Simulation summary

Calculations on melilite-type Sr2ZnGe2OS6 with r²SCAN yield an electronic part of the relative permittivity at the r²SCAN level of 4.54.
With r²SCAN, we obtain for triclinic Li2Sr2Ge5O13 (space group P-1) an electronic part of the relative permittivity at the r²SCAN level of 2.88.
With r²SCAN, we obtain for BiO2 (space group C2/c) an electronic part of the relative permittivity at the r²SCAN level of 6.35.
With r²SCAN, we obtain for Ca2NdTaO6 (space group P21) an electronic part of the relative permittivity at the r²SCAN level of 4.03.
Calculations on orthorhombic SrAl2S4 (space group Cccm) with r²SCAN yield an electronic part of the relative permittivity at the r²SCAN level of 4.21.
Calculations on double perovskite Ba2CaTeO6 with r²SCAN yield an electronic part of the relative permittivity at the r²SCAN level of 3.68.
With r²SCAN, we obtain for rhombohedral Zn3InGaO6 (space group R3m) an electronic part of the relative permittivity at the r²SCAN level of 4.13.
Calculations on tetragonal YBi(AsO4)2 (space group I-4m2) with r²SCAN yield an electronic part of the relative permittivity at the r²SCAN level of 3.87.
With r²SCAN, we obtain for sulvanite Cu3NbSe4 an electronic part of the relative permittivity at the r²SCAN level of 7.18.
Calculations on CuPt-ordered GaAlAs2 (space group R3m) with r²SCAN yield an electronic part of the relative permittivity at the r²SCAN level of 9.80.
Calculations on Cu3PS4 (space group Pmn21) with r²SCAN yield an electronic part of the relative permittivity at the r²SCAN level of 8.63.
With r²SCAN, we obtain for Li3GaSiO5 (space group Pna21) an electronic part of the relative permittivity at the r²SCAN level of 2.76.